DFT results

- Sc₃Zn₂In₃ (P6̄2m): r2SCAN Bader partial charge averaged over Sc sites 1.43 e, Bader partial charge averaged over Zn sites -1.08 e, Bader partial charge averaged over In sites -0.71 e